Simulation summary

Calculations on gaseous BH(iPr)2 (name: diisopropylborane) with binary-encounter-Bethe (BEB) theory on Hartree-Fock orbitals with an ωB97M-V threshold (remark: not checked against measurements) yield a total electron impact ionisation cross-section at 10 eV of 0.00742 Å², a total electron impact ionisation cross-section at 12 eV of 0.312 Å², a total electron impact ionisation cross-section at 15 eV of 1.69 Å², a total electron impact ionisation cross-section at 20 eV of 5.83 Å², a total electron impact ionisation cross-section at 30 eV of 12.1 Å² and a total electron impact ionisation cross-section at 50 eV of 17.3 Å².